Relaxed structures from a DFT study of these cases:
- a 2-atom Re cluster on bare cubic TaN(100), distorted
- a single Re adatom on bare cubic TaN(100), distorted
- a 3-atom Re cluster on bare cubic TaN(100), distorted
- a 4-atom Re cluster on bare cubic TaN(100), distorted
- a 5-atom Re cluster on bare cubic TaN(100), distorted
- a 6-atom Re cluster on bare cubic TaN(100), distorted

They can include metastable forms and reference structures, such as a clean host or a free molecule. Learned potentials proposed many of the starting structures, and made any amorphous part.

A slab (N48Re2Ta48, net moment 1.6 μB), relaxed in RPBE with the first 32 atoms held:
98
Lattice="12.4087 0 0 0 12.4087 0 0 0 23.4" pbc="T T F"
N 0 0 2
N 3.102 0 2
N 6.204 0 2
N 9.307 0 2
Ta 1.551 1.551 2
Ta 4.653 1.551 2
Ta 7.755 1.551 2
Ta 10.858 1.551 2
N 0 3.102 2
N 3.102 3.102 2
N 6.204 3.102 2
N 9.307 3.102 2
Ta 1.551 4.653 2
Ta 4.653 4.653 2
Ta 7.755 4.653 2
Ta 10.858 4.653 2
N 0 6.204 2
N 3.102 6.204 2
N 6.204 6.204 2
N 9.307 6.204 2
Ta 1.551 7.755 2
Ta 4.653 7.755 2
Ta 7.755 7.755 2
Ta 10.858 7.755 2
N 0 9.306 2
N 3.102 9.306 2
N 6.204 9.306 2
N 9.307 9.306 2
Ta 1.551 10.858 2
Ta 4.653 10.858 2
Ta 7.755 10.858 2
Ta 10.858 10.858 2
N 10.835 1.418 4.101
N 1.582 1.704 4.103
N 4.631 7.6 4.15
N 10.847 7.58 4.149
N 1.553 7.946 4.15
Ta 9.177 0.002 4.195
N 4.614 1.383 4.151
N 7.764 1.717 4.178
Ta 3.265 3.102 4.202
Ta 6.085 3.103 4.25
Ta 9.461 3.103 4.189
N 1.581 4.499 4.177
N 7.773 4.488 4.202
N 4.609 4.817 4.158
N 10.868 4.805 4.187
Ta 2.944 6.227 4.211
Ta 9.171 6.199 4.164
N 7.758 7.91 4.199
Ta 3.259 9.303 4.201
Ta 6.071 9.308 4.242
Ta 9.437 9.289 4.189
N 1.542 10.685 4.183
N 7.77 10.693 4.181
N 4.612 11.017 4.155
N 10.826 11.003 4.163
Ta 2.911 12.401 4.211
Ta 0.065 0.034 4.256
Ta 6.277 0.003 4.261
Ta 12.34 3.063 4.291
Ta 0.12 6.208 4.284
Ta 6.285 6.197 4.261
Ta 12.287 9.306 4.285
Ta 4.75 1.481 6.311
Ta 7.641 1.464 6.324
Ta 10.971 4.542 6.35
Ta 1.414 4.567 6.346
Ta 4.737 4.73 6.316
Ta 7.623 4.748 6.332
Ta 7.614 7.643 6.333
Ta 1.491 7.691 6.294
Ta 4.745 7.68 6.307
Ta 10.926 7.822 6.288
Ta 4.759 10.926 6.304
Ta 10.982 10.921 6.332
Ta 7.653 10.963 6.32
Ta 1.546 1.551 6.417
Ta 10.851 1.555 6.413
N 9.273 3.094 6.448
N 9.301 6.196 6.446
N 3.109 9.318 6.419
N 9.32 9.321 6.425
Ta 1.431 10.942 6.352
N 3.103 0 6.52
N 9.29 0 6.522
N 3.133 3.096 6.465
N 3.059 6.178 6.525
N 6.224 9.305 6.642
N 6.213 3.102 6.663
N 12.362 6.197 6.724
N 0.04 9.303 6.732
N 6.184 0.001 7.006
N 6.172 6.201 7.04
N 12.378 3.117 7.242
N 0.04 12.369 7.25
Re 12.393 1.532 8.635
Re 12.359 1.533 10.853

A slab (N48Re3Ta48), relaxed in PBEsol with the first 32 atoms held:
99
Lattice="12.4087 0 0 0 12.4087 0 0 0 23.4" pbc="T T F"
N 0 0 2
N 3.102 0 2
N 6.204 0 2
N 9.307 0 2
Ta 1.551 1.551 2
Ta 4.653 1.551 2
Ta 7.755 1.551 2
Ta 10.858 1.551 2
N 0 3.102 2
N 3.102 3.102 2
N 6.204 3.102 2
N 9.307 3.102 2
Ta 1.551 4.653 2
Ta 4.653 4.653 2
Ta 7.755 4.653 2
Ta 10.858 4.653 2
N 0 6.204 2
N 3.102 6.204 2
N 6.204 6.204 2
N 9.307 6.204 2
Ta 1.551 7.755 2
Ta 4.653 7.755 2
Ta 7.755 7.755 2
Ta 10.858 7.755 2
N 0 9.306 2
N 3.102 9.306 2
N 6.204 9.306 2
N 9.307 9.306 2
Ta 1.551 10.858 2
Ta 4.653 10.858 2
Ta 7.755 10.858 2
Ta 10.858 10.858 2
Ta 9.137 0.013 4.144
N 4.645 1.369 4.093
N 1.559 1.728 4.088
Ta 6.076 3.101 4.149
Ta 9.489 3.103 4.082
Ta 12.246 3.099 4.119
N 1.55 4.475 4.088
N 4.652 4.837 4.094
Ta 9.136 6.188 4.141
N 4.62 7.591 4.11
N 10.846 7.579 4.132
N 1.553 7.922 4.114
N 7.785 7.935 4.12
Ta 3.236 9.309 4.15
N 1.547 10.69 4.114
N 7.777 10.679 4.121
N 4.628 11.022 4.108
N 10.854 11.036 4.132
Ta 0.121 0.006 4.175
N 10.847 1.39 4.185
N 7.732 1.701 4.155
Ta 3.25 3.105 4.178
N 7.727 4.504 4.155
N 10.851 4.812 4.186
Ta 0.12 6.202 4.174
Ta 2.942 6.213 4.153
Ta 6.34 6.234 4.165
Ta 6.097 9.305 4.2
Ta 9.47 9.31 4.172
Ta 12.28 9.305 4.21
Ta 2.942 12.395 4.152
Ta 6.34 12.384 4.163
N 9.212 3.104 6.105
Ta 1.575 1.528 6.171
Ta 4.609 1.571 6.176
Ta 4.604 4.63 6.177
Ta 1.576 4.674 6.172
Ta 1.509 7.763 6.204
Ta 4.69 7.803 6.192
Ta 1.508 10.847 6.205
Ta 4.69 10.809 6.19
N 9.328 6.226 6.266
Ta 7.657 7.738 6.254
Ta 10.955 7.832 6.255
Ta 10.957 10.783 6.255
Ta 7.658 10.869 6.254
N 9.327 12.386 6.268
Ta 7.585 1.529 6.408
Ta 11.024 1.545 6.393
N 0.115 3.103 6.429
Ta 7.585 4.678 6.41
Ta 11.022 4.659 6.395
N 9.304 9.306 6.419
N 3.088 3.1 6.52
N 6.101 3.103 6.482
N 0.053 6.209 6.525
N 3.093 6.241 6.467
N 6.087 6.215 6.481
N 3.099 9.306 6.471
N 0.053 12.402 6.527
N 3.092 12.373 6.465
N 6.09 12.396 6.482
N 6.206 9.306 6.638
N 0.054 9.306 6.682
Re 9.327 3.104 8.02
Re 9.286 0.647 8.143
Re 9.282 5.56 8.142

A slab (N48Re3Ta48), relaxed in PBEsol with the first 32 atoms held:
99
Lattice="12.4087 0 0 0 12.4087 0 0 0 23.4" pbc="T T F"
N 0 0 2
N 3.102 0 2
N 6.204 0 2
N 9.307 0 2
Ta 1.551 1.551 2
Ta 4.653 1.551 2
Ta 7.755 1.551 2
Ta 10.858 1.551 2
N 0 3.102 2
N 3.102 3.102 2
N 6.204 3.102 2
N 9.307 3.102 2
Ta 1.551 4.653 2
Ta 4.653 4.653 2
Ta 7.755 4.653 2
Ta 10.858 4.653 2
N 0 6.204 2
N 3.102 6.204 2
N 6.204 6.204 2
N 9.307 6.204 2
Ta 1.551 7.755 2
Ta 4.653 7.755 2
Ta 7.755 7.755 2
Ta 10.858 7.755 2
N 0 9.306 2
N 3.102 9.306 2
N 6.204 9.306 2
N 9.307 9.306 2
Ta 1.551 10.858 2
Ta 4.653 10.858 2
Ta 7.755 10.858 2
Ta 10.858 10.858 2
Ta 2.954 0.025 4.14
Ta 6.375 0.021 4.109
N 4.659 1.398 4.096
N 10.883 1.387 4.123
N 1.508 1.712 4.116
Ta 12.239 3.093 4.148
N 1.502 4.497 4.096
N 7.73 4.485 4.101
N 4.679 4.825 4.107
N 10.869 4.839 4.077
Ta 0.168 6.247 4.109
N 4.647 7.568 4.099
N 10.845 7.598 4.131
N 7.764 7.929 4.106
N 1.601 10.69 4.106
N 7.763 10.705 4.12
N 4.666 11.041 4.068
N 10.88 10.983 4.09
Ta 9.194 0.029 4.216
N 7.747 1.721 4.167
Ta 3.195 3.121 4.178
Ta 6.061 3.1 4.169
Ta 9.404 3.088 4.19
Ta 2.964 6.182 4.162
Ta 6.342 6.205 4.166
Ta 9.169 6.21 4.167
N 1.634 7.904 4.157
Ta 3.259 9.292 4.187
Ta 6.077 9.314 4.181
Ta 9.465 9.306 4.153
Ta 12.353 9.275 4.243
Ta 0.159 12.356 4.164
N 6.043 0.048 6.231
N 0.163 0.198 6.221
Ta 4.588 1.667 6.19
Ta 1.671 4.615 6.181
Ta 4.645 4.619 6.204
Ta 10.812 4.596 6.153
Ta 7.772 4.704 6.181
N 0.025 6.031 6.24
Ta 7.753 7.742 6.185
Ta 4.689 7.799 6.181
Ta 4.641 10.822 6.151
Ta 10.806 1.645 6.302
Ta 1.731 1.727 6.263
Ta 1.641 10.798 6.319
Ta 10.741 10.783 6.285
N 3.147 0.023 6.386
Ta 7.827 1.502 6.408
N 6.236 3.096 6.443
N 0.016 3.15 6.388
N 3.099 6.262 6.423
Ta 1.455 7.837 6.405
Ta 10.932 7.772 6.354
N 9.25 9.27 6.394
Ta 7.742 10.965 6.356
N 9.235 3.171 6.537
N 6.192 6.201 6.49
N 9.338 6.234 6.462
N 3.164 9.261 6.494
N 6.238 9.335 6.485
N 3.174 3.196 6.785
N 8.002 0.006 7.783
N 12.37 8.006 7.782
Re 9.899 0.002 8.008
Re 12.402 9.908 7.992
Re 12.351 12.356 8.113

A slab (N48Re3Ta48, net moment 0.6 μB), relaxed in r2SCAN+rVV10 with the first 32 atoms held:
99
Lattice="12.4087 0 0 0 12.4087 0 0 0 23.4" pbc="T T F"
N 0 0 2
N 3.102 0 2
N 6.204 0 2
N 9.307 0 2
Ta 1.551 1.551 2
Ta 4.653 1.551 2
Ta 7.755 1.551 2
Ta 10.858 1.551 2
N 0 3.102 2
N 3.102 3.102 2
N 6.204 3.102 2
N 9.307 3.102 2
Ta 1.551 4.653 2
Ta 4.653 4.653 2
Ta 7.755 4.653 2
Ta 10.858 4.653 2
N 0 6.204 2
N 3.102 6.204 2
N 6.204 6.204 2
N 9.307 6.204 2
Ta 1.551 7.755 2
Ta 4.653 7.755 2
Ta 7.755 7.755 2
Ta 10.858 7.755 2
N 0 9.306 2
N 3.102 9.306 2
N 6.204 9.306 2
N 9.307 9.306 2
Ta 1.551 10.858 2
Ta 4.653 10.858 2
Ta 7.755 10.858 2
Ta 10.858 10.858 2
Ta 9.13 0.032 4.138
N 4.652 1.363 4.109
N 1.514 1.765 4.07
Ta 9.483 3.1 4.096
Ta 12.185 3.103 4.089
N 1.503 4.455 4.089
N 7.704 4.504 4.147
N 4.663 4.856 4.089
Ta 9.126 6.186 4.132
N 4.599 7.566 4.136
N 1.607 7.931 4.108
N 7.809 7.958 4.132
Ta 3.294 9.313 4.14
Ta 9.509 9.312 4.126
N 1.601 10.691 4.124
N 7.812 10.672 4.138
N 10.853 11.049 4.148
N 4.599 11.065 4.106
Ta 0.138 0.006 4.188
Ta 2.911 0.027 4.171
N 10.85 1.382 4.236
N 7.704 1.711 4.158
Ta 3.237 3.111 4.179
Ta 6.045 3.103 4.155
N 10.848 4.825 4.21
Ta 0.133 6.21 4.183
Ta 2.912 6.184 4.17
Ta 6.351 6.251 4.209
N 10.844 7.575 4.17
Ta 6.098 9.31 4.205
Ta 12.317 9.307 4.236
Ta 6.354 12.375 4.205
N 9.22 3.111 6.124
Ta 1.586 1.537 6.162
Ta 4.559 1.587 6.189
Ta 4.561 4.611 6.177
Ta 1.597 4.657 6.173
Ta 1.466 7.8 6.217
Ta 4.708 7.784 6.204
Ta 1.469 10.802 6.226
Ta 4.718 10.809 6.187
N 9.362 6.229 6.254
Ta 7.633 7.661 6.292
Ta 10.999 7.86 6.297
Ta 10.999 10.732 6.284
Ta 7.642 10.944 6.291
N 9.364 12.373 6.261
Ta 7.595 1.491 6.446
Ta 10.993 1.529 6.44
N 0.08 3.102 6.383
Ta 7.588 4.709 6.449
N 3.116 9.305 6.437
N 9.338 9.301 6.36
N 0.046 0.008 6.543
N 6.035 0.029 6.532
N 6.102 3.099 6.471
Ta 10.984 4.663 6.451
N 0.049 6.181 6.533
N 6.034 6.17 6.542
N 3.083 6.265 6.471
N 3.084 12.346 6.459
N 3.068 3.099 6.632
N 6.253 9.302 6.632
N 0.062 9.303 6.897
Re 9.308 3.119 8.056
Re 9.241 0.636 8.161
Re 9.245 5.599 8.155

A slab (N48Re3Ta48, net moment 0.4 μB), relaxed in RPBE with the first 32 atoms held:
99
Lattice="12.4087 0 0 0 12.4087 0 0 0 23.4" pbc="T T F"
N 0 0 2
N 3.102 0 2
N 6.204 0 2
N 9.307 0 2
Ta 1.551 1.551 2
Ta 4.653 1.551 2
Ta 7.755 1.551 2
Ta 10.858 1.551 2
N 0 3.102 2
N 3.102 3.102 2
N 6.204 3.102 2
N 9.307 3.102 2
Ta 1.551 4.653 2
Ta 4.653 4.653 2
Ta 7.755 4.653 2
Ta 10.858 4.653 2
N 0 6.204 2
N 3.102 6.204 2
N 6.204 6.204 2
N 9.307 6.204 2
Ta 1.551 7.755 2
Ta 4.653 7.755 2
Ta 7.755 7.755 2
Ta 10.858 7.755 2
N 0 9.306 2
N 3.102 9.306 2
N 6.204 9.306 2
N 9.307 9.306 2
Ta 1.551 10.858 2
Ta 4.653 10.858 2
Ta 7.755 10.858 2
Ta 10.858 10.858 2
N 4.648 1.376 4.144
N 1.544 1.729 4.127
Ta 9.454 3.103 4.117
Ta 12.238 3.103 4.146
N 1.544 4.479 4.126
N 4.648 4.83 4.143
Ta 0.115 0.008 4.224
Ta 9.147 0.026 4.173
N 7.724 1.7 4.234
Ta 6.075 3.103 4.199
N 7.724 4.506 4.231
Ta 0.115 6.2 4.224
Ta 2.948 6.213 4.211
Ta 6.336 6.231 4.181
Ta 9.146 6.181 4.173
N 4.627 7.599 4.164
N 10.843 7.581 4.19
N 1.548 7.91 4.152
N 7.793 7.917 4.157
Ta 3.22 9.307 4.223
N 1.549 10.705 4.151
N 7.793 10.698 4.153
N 4.625 11.016 4.163
N 10.844 11.035 4.188
Ta 2.948 12.403 4.211
Ta 6.335 12.384 4.184
N 10.845 1.406 4.28
Ta 3.228 3.103 4.264
N 10.844 4.8 4.28
Ta 6.119 9.308 4.264
Ta 9.461 9.308 4.263
Ta 12.289 9.308 4.26
N 9.258 3.108 6.218
Ta 1.601 1.555 6.265
Ta 4.569 1.608 6.281
Ta 4.57 4.604 6.28
Ta 1.601 4.654 6.264
Ta 1.498 7.804 6.307
Ta 4.691 7.84 6.305
Ta 1.497 10.813 6.306
Ta 4.691 10.784 6.304
N 9.304 6.242 6.351
Ta 7.654 7.822 6.356
Ta 10.957 7.844 6.379
Ta 7.654 10.801 6.352
Ta 10.954 10.771 6.376
N 9.304 12.374 6.354
N 6.11 0.011 6.514
Ta 10.981 1.521 6.544
N 0.069 3.105 6.492
Ta 10.984 4.688 6.544
N 6.109 6.205 6.512
N 0.06 0.006 6.629
Ta 7.618 1.543 6.556
N 6.102 3.105 6.605
Ta 7.614 4.668 6.555
N 0.063 6.203 6.63
N 3.098 6.25 6.583
N 3.093 9.31 6.638
N 9.305 9.309 6.59
N 3.098 12.37 6.584
N 3.063 3.106 6.797
N 0.041 9.309 6.949
N 6.178 9.311 6.929
Re 9.32 3.114 8.201
Re 9.271 0.623 8.309
Re 9.271 5.604 8.305

A slab (N48Re4Ta48), relaxed in PBEsol with the first 32 atoms held:
100
Lattice="12.4087 0 0 0 12.4087 0 0 0 23.4" pbc="T T F"
N 0 0 2
N 3.102 0 2
N 6.204 0 2
N 9.307 0 2
Ta 1.551 1.551 2
Ta 4.653 1.551 2
Ta 7.755 1.551 2
Ta 10.858 1.551 2
N 0 3.102 2
N 3.102 3.102 2
N 6.204 3.102 2
N 9.307 3.102 2
Ta 1.551 4.653 2
Ta 4.653 4.653 2
Ta 7.755 4.653 2
Ta 10.858 4.653 2
N 0 6.204 2
N 3.102 6.204 2
N 6.204 6.204 2
N 9.307 6.204 2
Ta 1.551 7.755 2
Ta 4.653 7.755 2
Ta 7.755 7.755 2
Ta 10.858 7.755 2
N 0 9.306 2
N 3.102 9.306 2
N 6.204 9.306 2
N 9.307 9.306 2
Ta 1.551 10.858 2
Ta 4.653 10.858 2
Ta 7.755 10.858 2
Ta 10.858 10.858 2
N 4.664 1.412 4.039
N 10.881 1.376 4.118
N 1.557 1.71 4.139
N 7.738 1.714 4.142
Ta 3.242 3.138 4.096
Ta 6.074 3.148 4.094
N 1.542 4.493 4.141
N 7.791 4.493 4.143
N 10.847 4.817 4.116
N 4.655 7.592 4.113
N 10.856 7.583 4.106
N 1.546 7.93 4.111
N 7.766 7.918 4.127
Ta 9.462 9.311 4.149
N 1.553 10.685 4.149
N 7.786 10.688 4.147
N 4.653 11.017 4.124
N 10.854 11.031 4.125
Ta 2.94 12.392 4.099
Ta 6.377 12.381 4.097
Ta 9.173 0 4.229
Ta 9.459 3.092 4.164
Ta 12.286 3.094 4.196
N 4.636 4.831 4.155
Ta 0.129 6.207 4.205
Ta 2.965 6.195 4.18
Ta 6.325 6.183 4.239
Ta 9.154 6.208 4.162
Ta 3.244 9.306 4.152
Ta 6.09 9.319 4.214
Ta 12.269 9.322 4.172
Ta 0.143 12.399 4.239
Ta 4.638 1.591 6.15
N 6.191 0.009 6.238
Ta 10.866 1.503 6.215
Ta 10.902 4.663 6.205
Ta 1.516 7.706 6.205
Ta 7.714 7.729 6.223
Ta 10.924 7.724 6.191
Ta 4.715 7.773 6.208
Ta 10.871 10.864 6.215
N 3.12 12.373 6.244
Ta 1.408 1.51 6.303
Ta 7.931 1.507 6.302
N 6.277 3.097 6.259
N 3.042 3.163 6.251
Ta 1.462 4.726 6.283
Ta 7.713 4.73 6.296
Ta 4.721 4.792 6.335
Ta 4.678 10.688 6.277
Ta 1.492 10.926 6.32
Ta 7.777 10.934 6.334
N 9.335 3.131 6.438
N 3.078 9.265 6.419
N 9.32 9.29 6.43
N 12.387 3.095 6.517
N 3.103 6.229 6.466
N 9.316 6.219 6.487
N 0.015 9.311 6.515
N 6.273 9.293 6.541
N 12.377 6.222 6.648
N 6.208 6.268 6.642
N 9.378 12.368 6.597
N 12.348 12.387 6.632
Re 3.457 0.343 8.187
Re 5.878 0.329 8.188
Re 5.867 2.741 8.195
Re 3.452 2.761 8.181

A slab (N48Re4Ta48), relaxed in PBEsol with the first 32 atoms held:
100
Lattice="12.4087 0 0 0 12.4087 0 0 0 23.4" pbc="T T F"
N 0 0 2
N 3.102 0 2
N 6.204 0 2
N 9.307 0 2
Ta 1.551 1.551 2
Ta 4.653 1.551 2
Ta 7.755 1.551 2
Ta 10.858 1.551 2
N 0 3.102 2
N 3.102 3.102 2
N 6.204 3.102 2
N 9.307 3.102 2
Ta 1.551 4.653 2
Ta 4.653 4.653 2
Ta 7.755 4.653 2
Ta 10.858 4.653 2
N 0 6.204 2
N 3.102 6.204 2
N 6.204 6.204 2
N 9.307 6.204 2
Ta 1.551 7.755 2
Ta 4.653 7.755 2
Ta 7.755 7.755 2
Ta 10.858 7.755 2
N 0 9.306 2
N 3.102 9.306 2
N 6.204 9.306 2
N 9.307 9.306 2
Ta 1.551 10.858 2
Ta 4.653 10.858 2
Ta 7.755 10.858 2
Ta 10.858 10.858 2
N 10.859 1.397 4.141
N 1.543 1.704 4.144
N 7.786 1.716 4.112
Ta 3.262 3.075 4.097
Ta 12.247 3.13 4.147
N 1.549 4.495 4.147
N 7.75 4.493 4.101
N 10.871 4.85 4.1
N 4.646 7.58 4.108
N 10.85 7.581 4.097
N 1.575 7.926 4.091
N 7.773 7.917 4.11
N 7.768 10.675 4.115
N 4.678 11.015 4.129
N 10.87 11.008 4.145
Ta 0.183 12.382 4.084
Ta 2.949 12.399 4.126
N 4.665 1.382 4.167
Ta 6.066 3.098 4.184
Ta 9.463 3.118 4.157
N 4.658 4.805 4.15
Ta 0.159 6.216 4.171
Ta 2.952 6.18 4.177
Ta 6.326 6.202 4.193
Ta 9.164 6.209 4.178
Ta 3.262 9.321 4.165
Ta 6.084 9.284 4.18
Ta 9.462 9.308 4.18
Ta 12.278 9.312 4.175
N 1.557 10.683 4.193
Ta 6.337 12.402 4.187
Ta 9.196 12.395 4.183
Ta 7.74 1.541 6.197
N 3.142 3.098 6.157
Ta 7.743 4.694 6.194
Ta 10.793 4.674 6.18
Ta 1.537 7.712 6.184
Ta 7.761 7.731 6.203
Ta 4.678 7.798 6.197
Ta 10.849 7.776 6.186
Ta 7.737 10.869 6.2
N 12.39 12.347 6.152
N 3.143 12.403 6.172
Ta 10.843 1.535 6.333
Ta 4.709 4.61 6.319
Ta 4.717 10.803 6.3
Ta 10.865 10.818 6.305
Ta 4.8 1.562 6.388
Ta 1.352 1.728 6.378
N 12.296 3.224 6.379
Ta 1.564 4.69 6.351
N 3.137 6.227 6.436
Ta 1.599 10.767 6.441
N 6.298 3.126 6.516
N 9.3 3.099 6.485
N 12.396 6.205 6.519
N 0.009 9.254 6.481
N 3.115 9.257 6.47
N 9.291 9.301 6.523
N 6.24 12.386 6.512
N 9.285 12.397 6.46
N 6.197 6.218 6.561
N 9.297 6.226 6.551
N 6.251 9.277 6.567
Re 0.302 0.192 8.13
Re 2.92 0.19 8.145
Re 2.887 2.816 8.129
Re 1.669 1.442 9.722

A slab (N48Re4Ta48), relaxed in PBEsol with the first 32 atoms held:
100
Lattice="12.4087 0 0 0 12.4087 0 0 0 23.4" pbc="T T F"
N 0 0 2
N 3.102 0 2
N 6.204 0 2
N 9.307 0 2
Ta 1.551 1.551 2
Ta 4.653 1.551 2
Ta 7.755 1.551 2
Ta 10.858 1.551 2
N 0 3.102 2
N 3.102 3.102 2
N 6.204 3.102 2
N 9.307 3.102 2
Ta 1.551 4.653 2
Ta 4.653 4.653 2
Ta 7.755 4.653 2
Ta 10.858 4.653 2
N 0 6.204 2
N 3.102 6.204 2
N 6.204 6.204 2
N 9.307 6.204 2
Ta 1.551 7.755 2
Ta 4.653 7.755 2
Ta 7.755 7.755 2
Ta 10.858 7.755 2
N 0 9.306 2
N 3.102 9.306 2
N 6.204 9.306 2
N 9.307 9.306 2
Ta 1.551 10.858 2
Ta 4.653 10.858 2
Ta 7.755 10.858 2
Ta 10.858 10.858 2
Ta 6.222 0.166 4.136
N 4.486 1.535 4.122
N 1.697 1.553 4.092
N 7.931 1.571 4.091
N 1.378 4.605 4.102
N 11.036 4.613 4.103
N 4.826 4.701 4.102
N 7.577 4.693 4.103
N 10.682 7.735 4.091
N 1.718 7.771 4.121
N 4.508 7.753 4.092
Ta 12.391 9.14 4.136
Ta 9.275 9.446 4.116
Ta 3.148 9.461 4.121
N 1.383 10.8 4.097
N 10.994 10.808 4.131
N 4.822 10.914 4.097
N 7.618 10.906 4.131
Ta 3.057 12.253 4.121
Ta 9.338 12.269 4.116
N 10.678 1.566 4.158
Ta 12.386 2.893 4.21
Ta 6.203 3.004 4.197
Ta 3.118 3.228 4.153
Ta 9.306 3.254 4.159
Ta 3.086 6.077 4.153
Ta 9.308 6.052 4.159
Ta 0.001 6.302 4.197
Ta 6.227 6.413 4.21
N 7.935 7.74 4.158
Ta 12.376 0.071 4.257
Ta 6.237 9.235 4.257
N 3.212 0.048 6.226
Ta 7.679 1.601 6.169
Ta 4.678 4.629 6.185
Ta 7.733 4.611 6.186
Ta 1.526 4.677 6.185
Ta 10.88 4.695 6.187
Ta 10.934 7.705 6.169
N 2.992 9.258 6.226
N 9.498 9.34 6.223
N 9.114 12.375 6.223
Ta 1.53 1.625 6.3
Ta 4.75 1.667 6.254
Ta 1.454 7.639 6.254
Ta 4.675 7.681 6.3
Ta 1.386 10.857 6.298
Ta 4.818 10.858 6.298
N 6.241 0.038 6.39
Ta 10.895 1.526 6.371
Ta 7.718 7.78 6.371
N 12.372 9.268 6.39
Ta 7.704 10.701 6.388
Ta 10.909 11.014 6.388
N 3.113 3.138 6.468
N 9.334 3.085 6.453
N 12.388 3.156 6.482
N 3.092 6.167 6.467
N 6.225 6.151 6.482
N 9.279 6.221 6.453
N 6.219 3.163 6.657
N 12.394 6.143 6.657
N 11.09 0.056 7.797
N 7.523 9.25 7.797
Re 0.569 0.064 8.049
Re 5.635 9.242 8.049
Re 3.216 9.646 8.137
Re 2.989 12.068 8.137

A slab (N48Re4Ta48, net moment 0.3 μB), relaxed in r2SCAN+rVV10 with the first 32 atoms held:
100
Lattice="12.4087 0 0 0 12.4087 0 0 0 23.4" pbc="T T F"
N 0 0 2
N 3.102 0 2
N 6.204 0 2
N 9.307 0 2
Ta 1.551 1.551 2
Ta 4.653 1.551 2
Ta 7.755 1.551 2
Ta 10.858 1.551 2
N 0 3.102 2
N 3.102 3.102 2
N 6.204 3.102 2
N 9.307 3.102 2
Ta 1.551 4.653 2
Ta 4.653 4.653 2
Ta 7.755 4.653 2
Ta 10.858 4.653 2
N 0 6.204 2
N 3.102 6.204 2
N 6.204 6.204 2
N 9.307 6.204 2
Ta 1.551 7.755 2
Ta 4.653 7.755 2
Ta 7.755 7.755 2
Ta 10.858 7.755 2
N 0 9.306 2
N 3.102 9.306 2
N 6.204 9.306 2
N 9.307 9.306 2
Ta 1.551 10.858 2
Ta 4.653 10.858 2
Ta 7.755 10.858 2
Ta 10.858 10.858 2
N 4.68 1.416 4.04
N 10.9 1.347 4.109
N 1.539 1.712 4.144
N 7.734 1.714 4.125
Ta 3.252 3.136 4.114
Ta 6.065 3.178 4.087
N 10.82 4.825 4.135
Ta 2.936 6.173 4.143
Ta 9.107 6.194 4.125
N 4.641 7.565 4.114
N 10.831 7.553 4.102
N 1.559 7.919 4.138
Ta 3.265 9.286 4.13
Ta 9.486 9.302 4.144
N 4.649 11.014 4.11
Ta 2.92 12.397 4.08
Ta 6.407 12.363 4.078
Ta 9.496 3.073 4.152
Ta 12.264 3.092 4.213
N 1.529 4.467 4.159
N 7.813 4.471 4.186
N 4.614 4.833 4.223
N 7.767 7.918 4.165
Ta 12.271 9.3 4.202
N 1.567 10.665 4.173
N 7.804 10.666 4.168
N 10.861 11.019 4.16
Ta 0.112 6.2 4.254
Ta 6.318 6.174 4.292
Ta 6.097 9.305 4.277
Ta 0.151 12.378 4.293
Ta 9.175 12.396 4.276
N 6.191 0.01 6.224
Ta 10.878 1.479 6.228
Ta 4.631 1.56 6.17
N 6.26 3.05 6.241
Ta 10.933 4.664 6.226
Ta 1.489 7.683 6.231
Ta 10.967 7.737 6.204
Ta 4.749 7.795 6.22
N 3.129 12.357 6.218
Ta 1.389 1.488 6.321
Ta 7.941 1.473 6.295
N 3.038 3.152 6.257
Ta 1.427 4.745 6.303
Ta 7.706 7.711 6.261
Ta 4.717 10.682 6.285
Ta 10.882 10.865 6.253
N 9.326 3.123 6.399
Ta 7.612 4.728 6.36
Ta 4.762 4.811 6.401
N 3.109 6.221 6.419
N 9.3 6.192 6.425
N 3.098 9.277 6.383
N 9.331 9.28 6.427
Ta 1.471 10.972 6.377
Ta 7.769 10.952 6.401
N 12.397 3.079 6.555
N 0.044 9.322 6.569
N 6.308 9.293 6.62
N 9.39 12.355 6.667
N 12.329 12.383 6.748
N 12.356 6.226 6.768
N 6.191 6.311 6.766
Re 3.455 0.335 8.192
Re 5.893 0.315 8.204
Re 5.859 2.739 8.208
Re 3.449 2.758 8.2
